| Crystal | Space group | Case | Method | Remark | Result |
|---|---|---|---|---|---|
| ZrTiSe4 | #10 | N_Se (next to 2 Ti and 1 Zr), 1 in 16 | r2SCAN | doubtful: it includes the strain energy of another functional's geometry | ΔE_sub 0.78 eV |
| W2S3Te | #10 | two-dimensional crystal, 3 layers | r2SCAN+D3(BJ)-ATM+SOC | - | reciprocal of the direction-averaged inverse hole effective mass 0.754 m_e |